DFT results

[r2SCAN] ordered Mg₀.₅Cd₀.₁₂₅Hg₀.₁₂₅Zn₀.₂₅Se [Pm, #6]: hole effective mass (harmonic mean over directions) = 0.391 mₑ
[r2SCAN+D3(BJ)] C18H10Br2O2S2 [P21/c]: hole effective mass (harmonic mean over directions) = 4.347 mₑ
[r2SCAN+D3(BJ)] C₈H₄N₂Se₂ [P2₁/c, #14]: hole effective mass (harmonic mean over directions) = 2.796 mₑ
[r2SCAN] Ba₂H₂Se [I4/mmm, #139], uniaxial [100] strain of -1.6% (remark: doubtful: two programs disagree under PBEsol): hole effective mass (harmonic mean over directions) = 2.069 mₑ
[mBEEF] MnC₁₈N₅H₁₆O₄ [P1̄, #2], uniaxial strain ∥ [001]: +4.5%, transverse dimensions constant (remark: doubtful): hole effective mass (harmonic mean over directions) = 1.461 mₑ
[r2SCAN+D3(BJ)] C₈H₁₂S₄ [P1̄, #2], pressure: 1.5 GPa: hole effective mass (harmonic mean over directions) = 2.119 mₑ
[HSE06+D3] Ag₂I₆Te [R3̄, #148] (remark: doubtful): hole effective mass (harmonic mean over directions) = 0.775 mₑ
[mBJ] MoCl6 [P-31m], at 2 GPa: hole effective mass (harmonic mean over directions) = 2.042 mₑ
[r2SCAN] Cl₆InNa₃ [R3, #146] (remark: doubtful): hole effective mass (harmonic mean over directions) = 3.987 mₑ
[r2SCAN] CdCu₂Se₂SiTe₂ [C2, #5], uniaxial [001] strain of -1%: hole effective mass (harmonic mean over directions) = 0.232 mₑ, strain energy = 0.361 meV/atom, uniaxial stress σ (positive in tension) = -0.434 GPa
[HSE06+D3] CO₂ [Pbcn, #60], pressure: 1.5 GPa (remark: doubtful): hole effective mass (harmonic mean over directions) = 2.697 mₑ
[r2SCAN+D3(BJ)] CH₇Ga₃O [P1̄, #2]: hole effective mass (harmonic mean over directions) = 0.930 mₑ, arithmetic mean of the Voigt and Reuss shear moduli = 2.59 GPa, modulus of elasticity (Hill average) = 6.64 GPa, Poisson's ratio (Voigt–Reuss–Hill average) = 0.284
[r2SCAN] GeC [R3m]: hole effective mass (harmonic mean over directions) = 0.433 mₑ
[AM05] AgIn₂LiSe₄ [I4̄, #82], +2% (100) biaxial strain: hole effective mass (harmonic mean over directions) = 0.327 mₑ
[HSE06] MnGeO4 [C2/m] (remark: doubtful): hole effective mass (harmonic mean over directions) = 2.248 mₑ
[HSE06] tetragonal O₃SnSr [I4/mcm, #140], +1.5% (001) biaxial strain (remark: doubtful): hole effective mass (harmonic mean over directions) = 1.645 mₑ
[r2SCAN] γ-Si3N4 [Fd-3m] (remark: doubtful): hole effective mass (harmonic mean over directions) = 0.753 mₑ
[WC] Pb₅S₃SnTe₃ [P3m1, #156] (remark: doubtful: the gap is so narrow that the bands may be inverted): hole effective mass (harmonic mean over directions) = 0.139 mₑ
[PBEsol] InGaAl3Sb5 [Cm], +1.6% biaxial strain in the (001) plane: hole effective mass (harmonic mean over directions) = 0.095 mₑ, strain energy = 3.735 meV/atom, mean in-plane stress σ∥ (positive = tensile) = 1.240 GPa
[rev-vdW-DF2] Bi₂Se₆Sr₃ [R3̄m, #166], uniaxial [11̄00] strain of -1.2%: hole effective mass (harmonic mean over directions) = 0.562 mₑ, strain energy = 0.789 meV/atom, uniaxial stress σ (positive in tension) = -0.677 GPa
[rev-vdW-DF2] ordered Al₀.₅In₀.₅Cl₃ [C2/c, #15]: hole effective mass (harmonic mean over directions) = 2.312 mₑ
[PBEsol] SrAuO2 [C2/m], -1.5% uniaxial strain along [010] (remark: doubtful): hole effective mass (harmonic mean over directions) = 1.339 mₑ
[r2SCAN+rVV10] B2S2O9 [C2], +1% biaxial strain in the (001) plane: hole effective mass (harmonic mean over directions) = 2.749 mₑ
[PBEsol] Be₂HgSe₅Zn₂ [R3m, #160], uniaxial [112̄0] strain of +0.75%: hole effective mass (harmonic mean over directions) = 0.360 mₑ, strain energy = 0.251 meV/atom, uniaxial stress σ (positive in tension) = 0.543 GPa
[PBEsol] CaSe₂Zn [I4̄2d, #122]: hole effective mass (harmonic mean over directions) = 0.454 mₑ
[LDA] O₆Si₂Ti [C2, #5]: hole effective mass (harmonic mean over directions) = 2.775 mₑ
[revTPSS] Al₃CrHg₂O₈ [R3̄m, #166] (remark: doubtful): hole effective mass (harmonic mean over directions) = 3.999 mₑ
[HSE06+D3] C₄H₆N₄O₃S₂ [P1̄, #2], pressure: 3 GPa (remark: doubtful): hole effective mass (harmonic mean over directions) = 5.270 mₑ
[r2SCAN] LiRa2ReO6 [Fm-3m] (remark: doubtful): hole effective mass (harmonic mean over directions) = 6.261 mₑ
[HSE06] MgMnSe₂ [P4̄m2, #115], -1% (001) biaxial strain: hole effective mass (harmonic mean over directions) = 0.431 mₑ, largest local magnetic moment (spin contribution) = 4.490 Bohr magnetons
[r2SCAN+D3(BJ)] Ga7AlTeSe7 [P3m1]: hole effective mass (harmonic mean over directions) = 0.286 mₑ
[LDA] PtS₃SeZr [Pm, #6]: hole effective mass (harmonic mean over directions) = 0.934 mₑ